Calculated properties

We ran DFT (r2SCAN) on a neutral missing platinum atom (v_Pt) in Al2PtRhLa (P4/nmm, tetragonal) (30-atom cell, from the pure elements) and found that its formation enthalpy is 3.56 eV. We ran hybrid DFT (HSE06) on a neutral aluminum-on-nickel antisite (Al_Ni) in Al3Cu2NiHf2Sc (Amm2, orthorhombic) (36-atom cell, from the pure elements) (remark: doubtful: it includes the strain energy of another functional's geometry) and found that its formation enthalpy is 1.49 eV.